Calculated properties

When In2O3 (Ia-3) with W on 6.25% of the In sites (1.9×10²¹ cm⁻³) (periodic array of neutral dopants, site beside 6 O, at the undoped r2SCAN lattice, site symmetry 2, no spin-orbit coupling) is calculated with TASK on r²SCAN geometries (remark: not checked against measurements; another form is close in energy, and other methods may prefer it), the mean energy of the lowest majority-spin W d level in the conduction band (above the valence band edge) is 3.09 eV, the bottom of the lowest majority-spin W d level in the conduction band (above the valence band edge) is 2.99 eV, the top of the lowest majority-spin W d level in the conduction band (above the valence band edge) is 3.28 eV, the filling of the lowest majority-spin W d level in the conduction band is 100 % and the share on W of the lowest majority-spin W d level in the conduction band is 71 %.

When tungsten-doped R3m InGaZnO4 with a dopant concentration of 1.4×10²¹ cm⁻³ (11.1% of the zinc sites) (crystal with Ga and Zn in separate layers, periodic array of neutral dopants, at the undoped r2SCAN lattice, site symmetry m, no spin-orbit coupling) is calculated with r²SCAN (remark: not checked against measurements), the mean energy of the lowest majority-spin W d level in the conduction band (above the valence band edge) is 2.43 eV, the bottom of the lowest majority-spin W d level in the conduction band (above the valence band edge) is 2.40 eV, the top of the lowest majority-spin W d level in the conduction band (above the valence band edge) is 2.46 eV, the filling of the lowest majority-spin W d level in the conduction band is 100 % and the share on W of the lowest majority-spin W d level in the conduction band is 71 %.